Crystal	Space group	Method	Result
Sr7ZrSi6O21	R-3	r2SCAN	mean atomic volume 14.5 Å³ per atom
V3Ta2Ge	No. 194	r2SCAN	mean atomic volume 14.9 Å³ per atom
Pd4La3Ca3	No. 38	r2SCAN	absorption cross section per particle volume (C_abs/V) for a small sphere immersed in water, 400 to 700 nm 24 μm²/μm³; absorption cross section per particle volume (C_abs/V) for a small sphere immersed in water, 700 to 1350 nm 6.0 μm²/μm³
MgSiS3	No. 11	r²SCAN+rVV10	energy above hull (E_hull) 106 meV atom⁻¹; cohesive energy (E_coh) 4.23 eV per atom; D_calc 2.30 g/cm3
AlWTi2	No. 225	r2SCAN	nearest-neighbour Ti–Al distance 2.74 angstrom; nearest-neighbour Ti–W distance 2.74 angstrom
TiSc3As4	No. 65	r2SCAN	average Bader charge of Sc 1.65 e; average Bader charge of Ti 1.55 e; average Bader charge of As -1.62 e
Ni7Sc3Si4	No. 12	r2SCAN	DOS at the Fermi level 0.57 per eV per atom
Al2Ga2YLa	No. 164	r2SCAN	average atomic basin volume of lanthanum from Bader analysis 24.6 Å3; average atomic basin volume of yttrium from Bader analysis 17.4 Å3; average atomic basin volume of gallium from Bader analysis 31.8 Å3; average atomic basin volume of aluminum from Bader analysis 16.4 Å3
Pd7MgSb2As2	No. 139	r2SCAN	magnitude of the Sb quadrupole coupling constant 101 MHz; highest nuclear quadrupole resonance frequency of antimony 30.3 MHz; Vzz at the As nucleus -8.57 ×10²¹ V/m²; EFG asymmetry parameter η at the As site 0.00; magnitude of the As quadrupole coupling constant 64.5 MHz; highest nuclear quadrupole resonance frequency of arsenic 32.2 MHz
HfMgTeO6	No. 163	r2SCAN	effective mass of electrons 0.61 m_0
C13H9ClCu2N4	P-1	r²SCAN+rVV10	energy above hull (E_hull) 244 meV atom⁻¹; cohesive energy (E_coh) 5.16 eV per atom; D_calc 2.08 g/cm3
Cr2Na3SbS6	No. 12	r²SCAN shifted to the HSE06 gap	n∞ 2.76; ε_inf 7.63; refractive index at 589 nm 2.75; double refraction at long wavelengths 0.358; birefringence (λ = 589 nm) 0.316; E_onset (direct absorption, α = 1/μm) 1.44 eV